isolated slab with 6 metal-atom layers built from bulk P21/c ZrO2 in the (001) orientation, without adsorbed species; one-shot HSE06 on r²SCAN+rVV10 orbitals and geometries (remark: not checked against measurements; the k-mesh can miss a band edge); electron affinity (from the bulk band edge, mean of both faces): 3.03 eV